* ZrV2S (Cmcm): optB88-vdW (remark: doubtful: it includes the strain energy of another functional's geometry) E_form -0.77 eV atom⁻¹
* zircon-type hafnium(IV) silicate, -1% (001) biaxial strain: HSE06 hybrid DFT computed energy band gap 7.32 eV; vs experimental value: unstrained HfSiO4 (amorphous): band gap 6.0 eV
* Ru4NiCu3Al8 (#38): r2SCAN meta-GGA average DOS within approximately ±0.4 eV of the Fermi level 0.320 states/eV per atom
* Mo3Se4Te2 (#156), at 2 GPa: r²SCANh computed energy band gap 1.03 eV
* Ba2ScBiO6 (Fm-3m): GGA-PBEsol electron band mass 0.52 m_e
* Zr4HfSiN2 (#187), +1.2% (0001) biaxial strain: r2SCAN meta-GGA a-axis lattice constant 3.289 Å, lattice parameter c 14.46 Å, volumetric mass density 7.350 g/cc, average nearest-neighbor distance ⟨d_NN⟩ 2.470 Å, shortest bond length from N to its first coordination sphere 2.286 Å, largest N–ligand distance in the first coordination shell 2.294 Å
* ordered Hg0.6Zn0.4Se (#160): PET-MAD-S 1.6 (machine-learned potential) V/N 26.8 Å³/atom
* La3Ru2Si3 (#12): r2SCAN meta-GGA V/N 23.3 Å³/atom